Calculations on a slab model of the (100) surface of Fe3Ir (~8 Å thick ({0001} of the parent hexagonal lattice), outermost Fe replaced by Co) with HSE06 (remark: doubtful) yield a work function φ of 4.75 eV.
With WC, we obtain for a (11-20) film of Sc4Pt2CuZn (about 9 Å thick ({110} on the underlying cubic axes), with Fe for the outermost Cu) a work function φ of 3.06 eV.
Calculations on the (110) surface of MgPd2Ga in Fm-3m (4.4 Å film) with BLYP (remark: doubtful) yield a work function φ of 3.46 eV.
With HISS, we obtain for the (11-20) face of HfPdNiAl in P-6m2, no. 187 (film 10.4 angstroms in thickness) a work function φ of 4.36 eV.
With LDA, we obtain for the (100) face of Y3ZnN in Cmcm, no. 63 (film 3.5 angstroms in thickness) a work function φ of 1.98 eV.
With r2SCAN, we obtain for the (100) face of TiW2NbO8 in Cmmm, no. 65 (film 10.1 angstroms in thickness) a work function φ of 4.12 eV.
With PBEsol, we obtain for Sb substituting for Te in a sheet of HfZrS2Te2 (x_Sb = 8.33%) a work function φ of 5.17 eV.
With optB88-vdW, we obtain for the (11-20) face of BaSrAg2Zn2 in P-3m1, no. 164 (film 9.2 angstroms in thickness) a work function φ of 2.26 eV.
With WC, we obtain for the (110) face of CrCo2Ge Heusler alloy (film 4.0 angstroms in thickness) a work function φ of 4.42 eV.
Calculations on a slab model of the (110) surface of Hf2Pt2GaBi (~9 Å thick) with r2SCAN yield a work function φ of 4.11 eV.
With r²SCAN+rVV10, we obtain for a slab model of the (001) surface of Ta3GeSi5 (thickness ≈ 13 Å, indexed as {0001} in the underlying hexagonal cell) a work function φ of 4.28 eV.
With HSE06, we obtain for the (110) face of TiTa2Ru5Al2 in P4/mmm, no. 123 (film 8.7 angstroms in thickness) a work function φ of 4.67 eV.
Calculations on the (11-20) face of Ta2V2CN3 in P3m1, no. 156 (film 7.8 angstroms in thickness) with HSE12 yield a work function φ of 3.79 eV.
With optPBE-vdW, we obtain for the (001) face of Mg5Pt6In in Immm, no. 71 (film 18.8 angstroms in thickness) a work function φ of 4.37 eV.
With WC, we obtain for the (100) surface of NiCu3 in I4/mmm (3.6 Å film) a work function φ of 4.88 eV.
With SOGGA, we obtain for the (11-20) face of IrCo2Pt in R-3m, no. 166 (film 6.6 angstroms in thickness) a work function φ of 4.72 eV.
Calculations on a neutral Nb vacancy (6-fold site) in a sheet of Nb2CSSe (35-atom cell) with r²SCAN+rVV10+SOC (remark: doubtful) yield a work function φ of 5.38 eV.
Calculations on the (0001) surface of RhCu2 in P-3m1 (18.8 Å film) with SCAN yield a work function φ of 5.06 eV.
With HSE06, we obtain for the (311) surface of AuIn2 in Fm-3m (5.9 Å film) a work function φ of 4.15 eV.
Calculations on the (010) face of La2CoAg in P21/m, no. 11 (film 8.9 angstroms in thickness) with r²SCAN+rVV10 yield a work function φ of 2.72 eV.
Calculations on the (11-20) surface of La2Pd2SiAs in P-6m2 (8.6 Å film) with r2SCAN yield a work function φ of 3.75 eV.
Calculations on Sn substituting for Hf (12-fold site) in a sheet of HfSTe (substituted fraction x = 1/12) with PBEsol yield a work function φ of 5.11 eV.
Calculations on the (110) surface of Zr2VN2 in C2/m (4.1 Å film) with HSE06 yield a work function φ of 2.91 eV.
Calculations on the (10-10) surface of Mn5Ir in P-62m (7.6 Å film) with OFR2 yield a work function φ of 4.33 eV.